Calculated properties

Formula, Space group, System, Theory, Formation energy [eV]
ordered RbLiSe0.5S0.5, "P2_1/m, no. 11", "V_S[0] center, 24-atom supercell, referenced to the pure elements", r2SCAN, 5.13
As4Ca3In2, "Pnnm, no. 58", "V_As[0] center (7-fold site), 36-atom supercell, referenced to the pure elements", PET-OMat-S (machine-learned potential), 1.73